Calculated properties

Crystal	Space group	System	Functional	Remark	Result
tetragonal AlIn$_{4}$Sb$_{5}$	I$\bar{4}$m2	-	B3LYP	-	computed lowest direct bandgap 0.632 eV
NaLaSSe	R3m	-	PET-OMat-S (machine-learned potential)	without LO-TO splitting	top zone-centre optical mode 214 cm-1
rhombohedral ZnAuSr$_{2}$	R3m	-	GGA-PBEsol	-	DOS within ~0.2 eV of E$_{F}$ 0.724 states/eV per atom; average band velocity magnitude at E$_{F}$ 4.872 10⁵ m/s
rhombohedral Al$_{2}$In$_{3}$P$_{3}$Sb$_{2}$	R3m	using the In$_{3}$Al$_{2}$P$_{3}$As$_{2}$ cell parameters	r2SCAN0	-	computed energy gap 1.32 eV